First-principles data

rhombohedral ordered Ge$_{0.125}$Si$_{0.875}$ [#166], arsenic-for-germanium substitution, under +0.8% of biaxial strain in the (0001) plane ({111} on the underlying cubic axes), 1 in 4
functional: HSE06
remark: doubtful: it includes the strain energy of another functional's geometry
substitution energy: -0.43 eV

rhombohedral Mg$_{2}$LaZn$_{2}$Sn$_{2}$ [#166], (11$\bar{2}$0) face, 7.0 Å film
functional: HSE06
work function: 3.71 eV

BaIn3Bi, (100) film, about 7 Å thick, with Al for the outermost In
functional: r²SCAN
remark: doubtful
density of states within about 0.2 eV of the Fermi level: 0.636 states/eV per atom

tetragonal CsTl$_{2}$NbTe$_{4}$ [#121], (001) face, 13.5 Å film
functional: r2SCAN+D3(BJ)
surface energy: 0.20 J/m²

tetragonal ordered BaIn$_{0.5}$Ga$_{1.5}$Ge$_{2}$ [#115], zinc-for-indium substitution, 1 in 4
functional: r2SCAN+rVV10
remark: doubtful
substitution energy: -0.25 eV

tetragonal Fe$_{7}$Co$_{5}$Pd$_{2}$ [#123], zinc-for-iron substitution (site 3 of 4), 14.3% Zn
functional: HSE06
density of states within about 0.4 eV of the Fermi level: 0.262 states/eV per atom
spin polarisation near the Fermi level: -11.19 %
net spin moment of the cell: 28.99 μB
largest spin moment on one atom: 3.553 μB

Sc4Zn3Si [R-3m], (10-10) surface, 4.0 Å film
functional: r2SCAN+D3(BJ)
density of states within about 0.2 eV of the Fermi level: 0.847 states/eV per atom

tetragonal Ti$_{2}$Rh$_{4}$Ni$_{2}$B [#139], (101) face, 4.4 Å film
functional: HSE06
computed band gap: 0.00 eV

Cd4HgSeTe4 [I-4], As substituting for Te, 1 in 12
functional: r²SCAN
substitution energy: 1.53 eV

trigonal Ni$_{3}$Ga$_{2}$Al [#164], (10$\bar{1}$0) face, 10.5 Å film
functional: r2SCAN+rVV10
work function: 4.83 eV

Y3CoAl3Sn2 [P-62m], (10-10) surface, 12.4 Å film
functional: PBEsol
density of states within about 0.2 eV of the Fermi level: 0.582 states/eV per atom

trigonal RbFeO$_{6}$I [#149], (11$\bar{2}$0) face, 7.5 Å film
functional: r2SCAN+rVV10
net magnetic moment: 0.37 μB per atom

rhombohedral Sb$_{2}$S$_{2}$Te [#160], 2D form, 3 layers
functional: rVV10
remark: doubtful
work function: 4.33 eV

hexagonal Ni$_{24}$CrGe$_{11}$ [#189]
functional: r²SCAN
lattice constant a: 6.909 Å
lattice constant c: 10.04 Å

orthorhombic Ru$_{3}$Ir [#44]
functional: r²SCAN
formation energy: -0.04 eV per atom

tetragonal MgSc$_{2}$Hf [#123], (110) face, 6.8 Å film
functional: PBEsol
density of states within about 0.2 eV of the Fermi level: 1.468 states/eV per atom